At the PBEsol on HSE06 geometries level, the complex formed by Be at the Ga position and Fe at the Ga position in GaN (charge 0, spin 3, about C1 symmetry, nucleus: Ga with 4 N at 1.93 to 1.95 Å, 4.5 Å from the atom with the most spin) (remark: a state with opposed spins is lower; not HSE06's ground state; not a gapped ground state in this method; the isotropic part lacks core polarization) shows an isotropic ⁶⁹Ga hyperfine coupling a of -12.4 MHz and an axial ⁶⁹Ga hyperfine coupling b (A∥ = a + 2b) of 0.39 MHz.